First-principles data

compound, symmetry, theory, elastic constant (C11) [GPa], elastic constant (C12) [GPa], elastic constant (C13) [GPa], elastic constant (C33) [GPa], elastic constant (C44) [GPa], elastic constant (C66) [GPa]
AuCuZr2, P4mm, r²SCAN, 180, 94.6, 109, 193, 65.6, 66.3